At the B2GP-PLYP-D3(BJ)//ωB97X-D3(BJ) level, the vapor-phase elimination of atomic F from CoH2F to give CoH2 (remark: not checked against measurements; a ground state's spin is unsure; a species has a lower, rearranged form) shows a ΔE_diss(0 K) of 3.35 eV.
At the transition-state theory on rev-vdW-DF2//r2SCAN+rVV10 level, the reaction Ru(EtCp)* + H2 → RuH(EtCp)* + H* (with that H on an atom that held the fragment) on O-Ru(EtCp)* on amorphous Ta2O5 (4.7 OH nm⁻²) formed from Ru(EtCp)2 and O-H* by EtCpH elimination (cell footprint 1.27 nm², gas pressure set to 10 Pa) (remark: not checked against measurements; one patch of a glass that a learned potential made; the slab has a lower form) shows a base-10 logarithm of the reverse rate coefficient in s⁻¹ at 250 °C of 8.7.
At the CCSD(T)//ωB97X-D3(BJ) level, gaseous Ta(NH2) (name: amidotantalum) (remark: not checked against measurements) shows an EA_v of 0.24 eV, an adiabatic electron affinity EA_ad of 0.30 eV and an anion VDE of 0.35 eV.
According to scalar-relativistic r2SCAN, a two-atom system of uncharged Br and Ir in free space (lowest electronic state found, interaction energy divided by the bare nuclear Coulomb repulsion) (remark: not checked against measurements) has a V(r)/[Z₁Z₂e²/(4πε₀r)] at a separation of 0.35 Å of 0.0829, a V(r)/[Z₁Z₂e²/(4πε₀r)] at a separation of 0.4 Å of 0.0651, a V(r)/[Z₁Z₂e²/(4πε₀r)] at a separation of 0.45 Å of 0.0517, a V(r)/[Z₁Z₂e²/(4πε₀r)] at a separation of 0.5 Å of 0.0409, a V(r)/[Z₁Z₂e²/(4πε₀r)] at a separation of 0.6 Å of 0.0257 and a V(r)/[Z₁Z₂e²/(4πε₀r)] at a separation of 0.7 Å of 0.0170.
According to r2SCAN+rVV10//rev-vdW-DF2, SiCl3CH2CHCH2* ⟶ SiCl2CH2CHCH2* + Cl* at the Si-terminated (011) facet of RhSi (MnP structure type, lattice constants b < a < c) (remark: the same calculation in rev-vdW-DF2 missed its lab check) has a transition-state energy relative to the adsorbed reactant of 1.05 eV and a transition-state energy relative to the gas-phase reactant of -0.20 eV.
At the r2SCAN+rVV10 level, the reaction [C2H5O]* + Hf(NMe2)4 → NMe2* + [C2H5O]Hf(NMe2)3 (Hf(NMe2)4 = tetrakis(dimethylamido)hafnium) at a full inhibitor layer of ethanol (bound by EtOH + OH* → C2H5O* + H2O; 3.4 per nm²), less one molecule per cell, on amorphous MoO3 with 4.1 OH per nm² (a model of molybdenum's native oxide) (1.46 nm² cell) (remark: not checked against measurements; a higher saddle may lie on the way; from a constrained structure, not a true saddle; one patch of a glass that a learned potential made) shows a ΔE‡ relative to the separated reactants of -1.70 eV.
According to GGA-PBEsol, Si substituting for Co at the Σ5 (310)[001] symmetric tilt grain boundary in fluorite CoSi2 (1.12 solute atoms per nm²) (remark: not checked against measurements; a lower structure may exist) has a segregation energy from the same sort of site in bulk CoSi2 (negative if bound) at the most stable site of -1.22 eV.
According to ωB97M-V/SMD//B3LYP-D4 with 12 explicit outer waters, the aqueous half-reaction [MoCl4(H2O)2] + e⁻ ⇌ [MoCl4(H2O)2]⁻ (remark: the method's mean absolute error on like measurements is 0.19 V) has a standard electrode potential vs SHE of 0.83 V.